Simulation summary

Compound & Case & Functional & Remark & Result \\
\hline
cubic zinc-blende GaN with 12.5% of the cations substituted by Li and 25% by Ti & stress-free, one quasi-random Ga30Ti12Li6N48 cell & r2SCAN+rVV10 & the same calculation in HSE06 missed its lab check & theoretical band gap (counting any defect levels) 0.83 eV \\
bilayer of GaSe-type GaInSe2 (Se-Ga-In-Se from the bottom) on GaSe-type GaInSe2 (Se-In-Ga-Se from the bottom) in AbbA CbbC stacking & sites lettered from the bottom, anions in capitals & HSE06 on r2SCAN+rVV10 geometries & not checked against measurements & theoretical band gap 1.86 eV \\
polar orthorhombic HfO2 (space group 29) with cation-site Er at 6.25% and compensating O vacancies on 1.56% of the O sublattice & clamped to the polar phase's (001) plane at 0% biaxial strain, in its own lowest orientation, one quasi-random Hf30Er2O63 cell & DFT (r2SCAN) & not checked against measurements; 4f levels left out & theoretical band gap (counting any defect levels) 3.90 eV \\
In/Lu co-substituted AlN in the layered hexagonal phase, kept flat, with cation-site fractions of 8.33% and 8.33%, respectively & stress-free, one quasi-random Al40In4Lu4N48 cell & HSE06 on r2SCAN+rVV10 geometries & this method missed its lab check & theoretical band gap (counting any defect levels) 3.66 eV \\
antipolar orthorhombic (Pbca) Hf0.75Zr0.25O2 with Ge on 6.25% of the cation sites & stress-free, one quasi-random Hf23Zr7Ge2O64 cell & DFT-PBEsol & not checked against measurements & theoretical band gap (counting any defect levels) 3.42 eV \\
polar orthorhombic ZrO2 (space group 29) with cation-site Nd at 6.25% and compensating O vacancies on 1.56% of the O sublattice & (001) film at 0% biaxial strain, one quasi-random Zr30Nd2O63 cell, uniform polarization reversal with the polar and spacer layers swapping roles & HSE06 on r2SCAN+rVV10 geometries & 4f levels left out & theoretical band gap (at the transition state) 5.05 eV \\
monoclinic P21/c ZrO2 with 12.5% cation-site Al doping and 3.12% of O sites vacant for charge compensation & clamped to the polar phase's (001) plane at 0% biaxial strain, in its own lowest orientation, one quasi-random Zr28Al4O62 cell & DFT (LDA) & not checked against measurements & theoretical band gap (counting any defect levels) 3.66 eV \\
P42/nmc tetragonal Hf0.5Zr0.5O2 containing 6.25% lanthanum and 6.25% tantalum on the metal sites & clamped to the polar phase's (001) plane at -2% biaxial strain, in its own lowest orientation, one quasi-random Hf14Zr14La2Ta2O64 cell & DFT (LDA) & not checked against measurements & theoretical band gap (counting any defect levels) 3.75 eV \\
t-ZrO2:Tb (P42/nmc) with 6.25% Tb on the cation sublattice and 1.56% charge-compensating V_O on the O sublattice & stress-free, one quasi-random Zr30Tb2O63 cell & HSE06 on r2SCAN+rVV10 geometries & not checked against measurements; 4f levels left out & theoretical band gap (counting any defect levels) 5.64 eV \\
polar orthorhombic Pca21 phase of HfO2 with sulfur on 1.56% of the anion sites & stress-free, Hf32O63S cell, uniform polarization reversal through the tetragonal structure & HSE06 on r2SCAN+rVV10 geometries & the tetragonal structure is no minimum here, so the path may pass by others & theoretical band gap (at the transition state) 5.23 eV \\
Mg/Zr co-substituted AlN in the layered hexagonal phase, kept flat, with cation-site fractions of 8.33% and 8.33%, respectively & clamped to the wurtzite phase's (0001) plane at 0% biaxial strain, one quasi-random Al40Mg4Zr4N48 cell & HSE06 on r2SCAN+rVV10 geometries & this method missed its lab check & theoretical band gap (counting any defect levels) 2.73 eV \\
cubic zinc-blende GaN with 25% of the cations substituted by Be and 25% by Si & stress-free, one quasi-random Ga24Be12Si12N48 cell & DFT (LDA) & the same calculation in HSE06 missed its lab check & theoretical band gap (counting any defect levels) 2.79 eV \\